Calculated properties

crystal & system & method & remark & result \\
\hline
amorphous InGaZnO4 generated with a cooling rate of 3 K/ps & O atom (neighbours In at 2.08 Å (which has 5 O), In at 2.10 Å (4 O), In at 2.17 Å (6 O); 2.85 Å from the defect) at an O vacancy (charge 0; the missing O was bonded to 1 In, 1 Ga and 2 Zn; nearest metals Ga at 1.7 Å, Zn at 1.7 Å, In at 2.6 Å, Zn at 2.8 Å and Ga at 3.7 Å) & HSE06 on r2SCAN geometries & such values missed their lab check; a learned potential made the glass & C_Q (e²qQ/h) of ¹⁷O 4.13 MHz; electric field gradient asymmetry parameter 0.10 \\
amorphous SiO2 surface bearing 4.1 OH groups per nm² & reaction [C5H9O2]* + Hf(NMe2)4 → NMe2* + [C5H9O2]Hf(NMe2)3 (Hf(NMe2)4 = tetrakis(dimethylamido)hafnium) at a full inhibitor layer of pivalic acid (bound by tBuCOOH + OH* → C5H9O2* + H2O; 2.8 per nm²), simulation cell cross-section 1.45 nm² & r2SCAN+rVV10 & not checked against measurements; an unconfirmed saddle; one patch of a glass that a learned potential made; the slab has a lower form & TS energy relative to separated reactants 0.79 eV; activation energy from the adsorbed state 1.52 eV \\